SrCaRu$_{2}$O$_{6}$ (I-42m), (001) biaxial strain, ε$_{∥}$ = -2.4%, ε$_{⊥}$ = 0
functional: PBEsol
net moment: 0.31 μB/atom

HfTiNbVN$_{4}$ (P2/m), same cell size and shape as HfTiTaNbN$_{4}$
functional: r2SCAN
remark: doubtful
net moment: 0.13 μB/atom

monoclinic ZrO2 (P21/c)
functional: LDA
computed band gap: 3.57 eV
lab value: band gap = 5.83 eV (monoclinic, direct)

SrPbTi2O6 (P4/mmm), +2% biaxial strain in the (001) plane
functional: PBEsol
computed smallest direct gap: 1.934 eV